{"compound": "Ba2CaNb3O9", "space_group": "Cmmm", "method": "DFT (LDA)", "remark": "doubtful: it includes the strain energy of another functional's geometry", "ΔEf [eV atom⁻¹]": -3.35}